| Formula | Symmetry | Method | Remark | Computed band gap [eV] |
|---|---|---|---|---|
| gamma-lithium metaaluminate | - | r2SCAN | - | 5.50 |
| Ag3GeS4 | Pmn2_1 | HSE06 | - | 0.00 |
| Rb2Na3IO6 | C2/m | HSE06 | - | 3.97 |
| Ca3SnBr8 | R-3m | HSE06 | - | 3.84 |
| BaRhIn3 | Cmmm | r2SCAN | - | 0.00 |
| CuCoPtS4 | Imma | HSE06 | - | 1.12 |
| Cu3BrCl3 | P6_3/m | r2SCAN+U+rVV10 | - | 0.00 |
| FrMnAtO6 | P312 | HSE06 | - | 2.57 |
| Ca2PCl | C2/c | HSE06 | - | 2.19 |
| CsTlIn2Br8 | I-4 | HSE06 | - | 4.08 |
| Ba6AsP2Cl3 | C2/m | HSE06 | - | 1.77 |
| Sr2LuReO6 | P-1 | HSE06 | - | 1.02 |
| PbCu4(SeO3)4Br2 | C2/c | HSE06 | - | 2.61 |
| La2Ag5Al3 | P-4m2 | r2SCAN | - | 0.00 |
| Ba2AuZn5 | Cmcm | r2SCAN | - | 0.00 |
| VMnGa2 | P4/mmm | r2SCAN | - | 0.00 |
| CaAl2SiO6 | C2 | r2SCAN | - | 5.50 |
| Pd8Ga2Si | C2/m | r2SCAN | - | 0.00 |
| GdSiO | R-3m | HSE06 | - | 1.09 |
| Cu2TiF8 | C2/m | r2SCAN | - | 1.02 |
| ScPtP | Pnma | HSE06 | - | 0.00 |
| Ba2ZnPN | P2_1/m | HSE06 | - | 1.44 |
| Fr2KSmF6 | Fm-3m | r2SCAN | 4f levels left out | 6.98 |
| VTeSe4 | C2/m | HSE06 | - | 0.00 |
| SrCaFe2As2F2 | P4mm | HSE06 | - | 1.18 |
| Cs2CuCdCl6 | I4/mmm | HSE06 | - | 2.37 |
| Rh2Pt6Zn | C2/m | HSE06 | - | 0.00 |
| CsH2Te | Cmcm | HSE06 | - | 0.00 |
| C26H26S2 | P-1 | HSE06 | - | 3.12 |
| Na2Ca3PuO6 | C2/m | r2SCAN+U | - | 1.89 |
| Rb3Cd2SnF9 | P-3m1 | HSE06 | - | 3.34 |
| MgTiAu4 | Cmmm | r2SCAN | - | 0.00 |